DFT results

[r2SCAN] YHfTaO6 (Pc): calculated bandgap = 4.45 eV
[HSE06] CsSbI6 (C2/c): calculated bandgap = 0.88 eV
[HSE06] In3GaBr4 (Pm): calculated bandgap = 1.09 eV
[HSE06] K2BaMgSb2 (Pmc21): calculated bandgap = 1.15 eV
[r2SCAN0] magnesium silicofluoride (MgSiF6) (P312): calculated bandgap = 11.78 eV
[HSEsol] Rb2PdCl4 (P4/mmm): calculated bandgap = 3.34 eV
[PBEsol] KAgO (Cmc21): calculated bandgap = 1.47 eV
[HSE06] LaPrN2 (P3m1) (remark: 4f levels left out): calculated bandgap = 2.41 eV
[HSE06] Tl2PbSnF6 (P1): calculated bandgap = 3.65 eV
[DD-r2SCANH with spin-orbit coupling] Y3CHSe2 (P63/mmc): calculated bandgap = 1.26 eV
[r2SCAN+rVV10] Hf7O8N4 (P-1): calculated bandgap = 3.09 eV
[HSE06] LiGeN (R-3m): calculated bandgap = 1.93 eV